Si_ad on Si-terminated PdSi(001) (MnP type), ideal cut, lowest-energy termination by r²SCAN (remark: not checked against measurements; its lowest form is Si vacancy plus 2 × Si adatom; a lower path may exist; a lower form of the defect may exist; may depend on the cell's size; this ideal face wouldn't be stable in equilibrium) -> magnitude of the imaginary frequency at the saddle point, along [010] 2.6 THz